[GGA-PBEsol] RhPtCu4 (space group P4/mmm, No. 123): density of states within about 0.2 eV of the Fermi level = 0.764 states/eV per atom, shear modulus (Hill average) = 64.94 GPa, Young's modulus (Hill average) = 175.8 GPa, elastic constant C11 = 289.9 GPa, elastic constant C12 = 146.6 GPa, elastic constant C13 = 186.9 GPa
[GAM] Ta3WMo2(110) surface (space group P4/mmm, No. 123), thickness t = 9.0 Å: density of states within about 0.2 eV of the Fermi level = 0.862 states/eV per atom
[vdW-DF2] La2AsTe(110) surface (space group P4/mmm, No. 123), thickness t = 12.5 Å (remark: doubtful): density of states within about 0.2 eV of the Fermi level = 0.456 states/eV per atom
[vdW-DF-cx] IrBiO4(001) surface (space group P2_1/c, No. 14), thickness t = 7.3 Å: density of states within about 0.2 eV of the Fermi level = 0.625 states/eV per atom